First-principles data

ordered CdSe0.75S0.25 (No. 215); WC (remark: doubtful: it includes the strain energy of another functional's geometry); energy of mixing ΔE_mix (reference states: CdS and CdSe, both in space group F-43m) 4.048 meV atom⁻¹
Cd4SeS3 (P-43m); PBEsol+D3; energy of mixing ΔE_mix (reference states: CdS and CdSe, both in space group F-43m) 4.221 meV atom⁻¹